Computed values

| Crystal | System | Functional | Remark | Result |
|---|---|---|---|---|
| F-terminated amorphous HfO₂ (6.7 F nm⁻²) | F atom (bonded to Mo, and to Hf of the surface; one of 3 alike) of intact adsorbed MoF6, coverage 0.84 per nm² | PBEsol ΔSCF on r2SCAN+rVV10 geometries | not checked against measurements; one small patch, and a learned potential made the glass; the surface is metastable, as it has a lower form; a bond of the surface opens | chemical shift ΔE_b of the fluorine 1s binding energy relative to fluorine bonded to molybdenum in MoF₆ vapour -2.45 eV |
| clean β-Si₃N₄(0001) slab | F atom (bonded to Si of the surface) of reacted BF3 (split into BF2 (on N and Si) and F (on Si)), coverage 0.67 per nm² | PBEsol ΔSCF on r2SCAN+rVV10 geometries | not checked against measurements; the surface is metastable, as it has a lower form; other products may be lower | chemical shift ΔE_b of the fluorine 1s binding energy relative to fluorine bonded to boron in BF₃ vapour -2.88 eV |